Calculated properties

crystal, space group, method, calculated energy gap [eV]
NaGeB6, Cmcm, HSE06, 3.06